Computed values

## Mg2CdZn2Se5 (R3m), on the lattice of Mg2CdZn2S5
SCAN results
calculated band gap E_g: 2.14 eV

## BAl3Sb4 (#160)
SCAN results
average DOS within approximately ±0.2 eV of the Fermi level: 0.032 states/eV per atom

## YAg2Zn2 (I4/mmm), -2.4% biaxial strain in the (110) plane
PET-OMat-S (machine-learned potential) results
minimum optical phonon frequency ω_min at the Γ point (imaginary modes negative): 86.69 cm-1

## RaCd2P2 (#164)
r2SCAN meta-GGA results
effective mass of electrons: 0.10 m_0